DFT results

1. CaLaTeSe (space group R3m, No. 160): r²SCAN+rVV10 Ca 3d contribution to N(E_F) in states per eV per Ca atom 0.28, La 5d contribution to N(E_F) in states per eV per La atom 1.15, La 4f contribution to N(E_F) in states per eV per La atom 0.17, Te 5s contribution to N(E_F) in states per eV per Te atom 0.003, Te 5p contribution to N(E_F) in states per eV per Te atom 0.074, Se 4p contribution to N(E_F) in states per eV per Se atom 0.066
2. Sc3MnZn2 (space group P4/mmm, No. 123): r2SCAN Sc 3d contribution to N(E_F) in states per eV per Sc atom 1.21, Mn 3d contribution to N(E_F) in states per eV per Mn atom 1.07, Zn 3d contribution to N(E_F) in states per eV per Zn atom 0.020
3. CuZn2 (space group Cmcm): r2SCAN Cu 3d contribution to N(E_F) in states per eV per Cu atom 0.078, Zn 3d contribution to N(E_F) in states per eV per Zn atom 0.006
4. V5W7 (space group C2/m): r2SCAN V 3d contribution to N(E_F) in states per eV per V atom 0.71, W 5d contribution to N(E_F) in states per eV per W atom 0.34
5. Au2Sn2Sb (space group Cc, No. 9): r²SCAN+rVV10 Au 5d contribution to N(E_F) in states per eV per Au atom 0.099, Sn 5s contribution to N(E_F) in states per eV per Sn atom 0.077, Sn 5p contribution to N(E_F) in states per eV per Sn atom 0.45, Sb 5s contribution to N(E_F) in states per eV per Sb atom 0.058, Sb 5p contribution to N(E_F) in states per eV per Sb atom 0.46
6. NiRhPdSn (space group I-4m2, No. 119): r2SCAN Ni 3d contribution to N(E_F) in states per eV per Ni atom 1.25, Rh 4d contribution to N(E_F) in states per eV per Rh atom 0.71, Pd 4d contribution to N(E_F) in states per eV per Pd atom 0.30, Sn 5s contribution to N(E_F) in states per eV per Sn atom 0.019, Sn 5p contribution to N(E_F) in states per eV per Sn atom 0.19
7. MgPdIn2 (space group Cmcm, No. 63): r2SCAN Pd 4d contribution to N(E_F) in states per eV per Pd atom 0.13, In 5s contribution to N(E_F) in states per eV per In atom 0.076, In 5p contribution to N(E_F) in states per eV per In atom 0.33
8. ScZr2Rh2 (space group Cmcm, No. 63): r2SCAN Sc 3d contribution to N(E_F) in states per eV per Sc atom 0.43, Zr 4d contribution to N(E_F) in states per eV per Zr atom 0.66, Rh 4d contribution to N(E_F) in states per eV per Rh atom 0.33
9. Mo2Co3Ir3 (space group Amm2, No. 38): r2SCAN Mo 4d contribution to N(E_F) in states per eV per Mo atom 0.65, Co 3d contribution to N(E_F) in states per eV per Co atom 0.60, Ir 5d contribution to N(E_F) in states per eV per Ir atom 0.43
10. Zr2NiIr (space group P21/m, No. 11): r2SCAN Zr 4d contribution to N(E_F) in states per eV per Zr atom 0.90, Ni 3d contribution to N(E_F) in states per eV per Ni atom 0.34, Ir 5d contribution to N(E_F) in states per eV per Ir atom 0.23
11. RhTi3Se6 (space group R-3, No. 148): r2SCAN Rh 4d contribution to N(E_F) in states per eV per Rh atom 1.12, Ti 3d contribution to N(E_F) in states per eV per Ti atom 1.06, Se 4p contribution to N(E_F) in states per eV per Se atom 0.19
12. Sc6Fe2Pd (space group Immm, No. 71): r2SCAN Sc 3d contribution to N(E_F) in states per eV per Sc atom 0.89, Fe 3d contribution to N(E_F) in states per eV per Fe atom 0.61, Pd 4d contribution to N(E_F) in states per eV per Pd atom 0.14
13. La2Ni2GeP (space group P-6m2, No. 187): r2SCAN La 5d contribution to N(E_F) in states per eV per La atom 0.37, La 4f contribution to N(E_F) in states per eV per La atom 0.056, Ni 3d contribution to N(E_F) in states per eV per Ni atom 0.58, Ge 4s contribution to N(E_F) in states per eV per Ge atom 0.011, Ge 4p contribution to N(E_F) in states per eV per Ge atom 0.61, P 3p contribution to N(E_F) in states per eV per P atom 0.21
14. KTl2NpCl8 (space group P2/m): r²SCAN+rVV10 Tl 6s contribution to N(E_F) in states per eV per Tl atom 0.18, Tl 6p contribution to N(E_F) in states per eV per Tl atom 0.013, Np 6d contribution to N(E_F) in states per eV per Np atom 0.016, Np 5f contribution to N(E_F) in states per eV per Np atom 0.073, Cl 3p contribution to N(E_F) in states per eV per Cl atom 0.068
15. CrMnCoGe (space group F-43m, No. 216): r2SCAN Cr 3d contribution to N(E_F) in states per eV per Cr atom 0.49, Mn 3d contribution to N(E_F) in states per eV per Mn atom 0.63, Co 3d contribution to N(E_F) in states per eV per Co atom 0.14, Ge 4s contribution to N(E_F) in states per eV per Ge atom 0.038, Ge 4p contribution to N(E_F) in states per eV per Ge atom 0.084
16. MgPdZn3 (space group P21/m, No. 11): r2SCAN Pd 4d contribution to N(E_F) in states per eV per Pd atom 0.11, Zn 3d contribution to N(E_F) in states per eV per Zn atom 0.005
17. Nb4WMn5 (space group P4/mmm, No. 123): r2SCAN Nb 4d contribution to N(E_F) in states per eV per Nb atom 0.27, W 5d contribution to N(E_F) in states per eV per W atom 0.40, Mn 3d contribution to N(E_F) in states per eV per Mn atom 0.37
18. Yb2ScSbO6 (space group P21/c, No. 14): r2SCAN Yb 5d contribution to N(E_F) in states per eV per Yb atom 0.006, Yb 4f contribution to N(E_F) in states per eV per Yb atom 2.11, Sc 3d contribution to N(E_F) in states per eV per Sc atom 0.033, Sb 5s contribution to N(E_F) in states per eV per Sb atom 0.028, Sb 5p contribution to N(E_F) in states per eV per Sb atom 0.002, O 2p contribution to N(E_F) in states per eV per O atom 0.010
19. LaSc2Ge4 (space group Immm, No. 71): r2SCAN La 5d contribution to N(E_F) in states per eV per La atom 0.43, La 4f contribution to N(E_F) in states per eV per La atom 0.069, Sc 3d contribution to N(E_F) in states per eV per Sc atom 0.63, Ge 4s contribution to N(E_F) in states per eV per Ge atom 0.014, Ge 4p contribution to N(E_F) in states per eV per Ge atom 0.17
20. NiPd2Zn4 (space group I4/mmm, No. 139): r2SCAN Ni 3d contribution to N(E_F) in states per eV per Ni atom 0.47, Pd 4d contribution to N(E_F) in states per eV per Pd atom 0.19, Zn 3d contribution to N(E_F) in states per eV per Zn atom 0.009
21. Ca2Rh4Ga3Ge (space group P-4m2, No. 115): r2SCAN Ca 3d contribution to N(E_F) in states per eV per Ca atom 0.21, Rh 4d contribution to N(E_F) in states per eV per Rh atom 0.37, Ga 4s contribution to N(E_F) in states per eV per Ga atom 0.055, Ga 4p contribution to N(E_F) in states per eV per Ga atom 0.32, Ge 4s contribution to N(E_F) in states per eV per Ge atom 0.053, Ge 4p contribution to N(E_F) in states per eV per Ge atom 0.43
22. U3Fe2Ge7 (space group Cmmm, No. 65): r2SCAN U 6d contribution to N(E_F) in states per eV per U atom 0.32, U 5f contribution to N(E_F) in states per eV per U atom 1.21, Fe 3d contribution to N(E_F) in states per eV per Fe atom 0.71, Ge 4s contribution to N(E_F) in states per eV per Ge atom 0.022, Ge 4p contribution to N(E_F) in states per eV per Ge atom 0.13
23. ZrPd5Au6 (space group Cmmm): r2SCAN Zr 4d contribution to N(E_F) in states per eV per Zr atom 0.63, Pd 4d contribution to N(E_F) in states per eV per Pd atom 0.38, Au 5d contribution to N(E_F) in states per eV per Au atom 0.12
24. Ca4GaSn (space group C2/c, No. 15): r2SCAN Ca 3d contribution to N(E_F) in states per eV per Ca atom 0.30, Ga 4s contribution to N(E_F) in states per eV per Ga atom 0.030, Ga 4p contribution to N(E_F) in states per eV per Ga atom 0.36, Sn 5s contribution to N(E_F) in states per eV per Sn atom 0.023, Sn 5p contribution to N(E_F) in states per eV per Sn atom 0.11
25. Mg2NiAu (space group P4/mmm, No. 123): r2SCAN Ni 3d contribution to N(E_F) in states per eV per Ni atom 0.71, Au 5d contribution to N(E_F) in states per eV per Au atom 0.065
26. Ir2ZnIn2 (space group C2/c): r2SCAN Ir 5d contribution to N(E_F) in states per eV per Ir atom 0.55, Zn 3d contribution to N(E_F) in states per eV per Zn atom 0.018, In 5s contribution to N(E_F) in states per eV per In atom 0.051, In 5p contribution to N(E_F) in states per eV per In atom 0.24
27. YbAgSi (space group P-62m, No. 189): r2SCAN Yb 5d contribution to N(E_F) in states per eV per Yb atom 0.46, Yb 4f contribution to N(E_F) in states per eV per Yb atom 3.84, Ag 4d contribution to N(E_F) in states per eV per Ag atom 0.12, Si 3p contribution to N(E_F) in states per eV per Si atom 0.69
28. Cs2PbF5 (space group Immm): r2SCAN Pb 6s contribution to N(E_F) in states per eV per Pb atom 0.46, Pb 6p contribution to N(E_F) in states per eV per Pb atom 0.023, F 2p contribution to N(E_F) in states per eV per F atom 0.12
29. CrFe6Al5 (space group Cmmm): r2SCAN Cr 3d contribution to N(E_F) in states per eV per Cr atom 0.88, Fe 3d contribution to N(E_F) in states per eV per Fe atom 0.72, Al 3p contribution to N(E_F) in states per eV per Al atom 0.12
30. Zr2Pd3Au3 (space group R32, No. 155): r2SCAN Zr 4d contribution to N(E_F) in states per eV per Zr atom 0.73, Pd 4d contribution to N(E_F) in states per eV per Pd atom 0.15, Au 5d contribution to N(E_F) in states per eV per Au atom 0.062
31. BaSr2Au8Sn3 (space group C2/m, No. 12): r2SCAN Ba 5d contribution to N(E_F) in states per eV per Ba atom 0.44, Sr 4d contribution to N(E_F) in states per eV per Sr atom 0.38, Au 5d contribution to N(E_F) in states per eV per Au atom 0.087, Sn 5s contribution to N(E_F) in states per eV per Sn atom 0.073, Sn 5p contribution to N(E_F) in states per eV per Sn atom 0.60
32. YPd2Sn2 (space group I4/mmm): r2SCAN Y 4d contribution to N(E_F) in states per eV per Y atom 0.88, Pd 4d contribution to N(E_F) in states per eV per Pd atom 0.29, Sn 5s contribution to N(E_F) in states per eV per Sn atom 0.051, Sn 5p contribution to N(E_F) in states per eV per Sn atom 0.37